Computed values

Formula & Method & Calculated band-gap energy [eV] \\
\hline
Yb$_{3}$Al$_{5}$O$_{12}$ garnet & r²SCAN & 1.12 \\